Computed values

formula; space group; method; result
LiCoSO₃F₃; P-1; r2SCAN+U; calculated electronic band gap 3.9 eV
CaEu2Te3; P6322; DFT (r2SCAN); "density 5.73 g/cm³; E_hull (compound itself excluded from the hull) 69 meV per atom; cohesive energy (E_coh) 4.09 eV per atom; electronic DOS g(EF) 0.04 per eV per atom"